DFT results

r²SCAN run on MnFeVTe3 (R3m) finished: heat of formation = -0.35 eV/atom
r²SCAN run on cubic FeMn2Ge (#216) finished: heat of formation = -0.05 eV/atom
r²SCAN run on monoclinic Ru3Cr3Sr5O17 (#8) finished: heat of formation = -2.23 eV/atom
r²SCAN+rVV10 run on orthorhombic Cs2GeAs2 (#72) finished: heat of formation = -0.57 eV/atom
r²SCAN run on cubic SnEu3N (#221) finished: heat of formation = -1.02 eV/atom
r²SCAN+rVV10 run on rhombohedral TlSbS2 (#166) finished: heat of formation = -0.37 eV/atom
r²SCAN+rVV10 run on orthorhombic PdCs2Br4 (#64) finished: heat of formation = -1.39 eV/atom
GGA-PBE run on Rb2PbBr6 (Fm-3m) finished: heat of formation = -1.08 eV/atom
r²SCAN run on CsLiF2 (C2/c) finished: heat of formation = -3.01 eV/atom
r²SCAN+U run on monoclinic MnSrO4 (#14) finished: heat of formation = -2.02 eV/atom
r²SCAN run on rhombohedral ReSnF6 (#148) finished: heat of formation = -2.32 eV/atom
GGA-PBEsol run on tetragonal Pt2CrV (#123) finished: heat of formation = -0.43 eV/atom